First-principles data

Crystal  Symmetry  Functional  Result
YCoH4  Cmcm  r2SCAN  mean Bader basin volume (Y) 13.7 Å³; mean Bader basin volume (Co) 11.7 Å³; mean Bader basin volume (H) 6.0 Å³
AgGaCr4S8  F-43m, no. 216  r2SCAN  mean Bader basin volume (Ag) 20.4 Å³; mean Bader basin volume (Ga) 13.3 Å³; mean Bader basin volume (Cr) 9.8 Å³; mean Bader basin volume (S) 23.1 Å³
Ta5Ga2Sb  Fmmm  r2SCAN  mean Bader basin volume (Ta) 16.6 Å³; mean Bader basin volume (Ga) 16.5 Å³; mean Bader basin volume (Sb) 22.4 Å³
HfCo2Ni  P4/mmm  r2SCAN  mean Bader basin volume (Hf) 12.0 Å³; mean Bader basin volume (Co) 12.9 Å³; mean Bader basin volume (Ni) 13.3 Å³
PrAu2In4  Pnma, no. 62  r2SCAN  mean Bader basin volume (Pr) 22.4 Å³; mean Bader basin volume (Au) 26.2 Å³; mean Bader basin volume (In) 21.9 Å³
Co2Ni2Ga  R-3m, no. 166  r2SCAN  mean Bader basin volume (Co) 11.0 Å³; mean Bader basin volume (Ni) 11.6 Å³; mean Bader basin volume (Ga) 11.6 Å³
Ca2Nb2O7 (calcium pyroniobate)  P-1, no. 2  r2SCAN  mean Bader basin volume (Ca) 12.3 Å³; mean Bader basin volume (Nb) 11.0 Å³; mean Bader basin volume (O) 16.6 Å³
KLiZrSe3  P21/m  r2SCAN+rVV10  mean Bader basin volume (K) 21.5 Å³; mean Bader basin volume (Li) 3.4 Å³; mean Bader basin volume (Zr) 13.6 Å³; mean Bader basin volume (Se) 37.5 Å³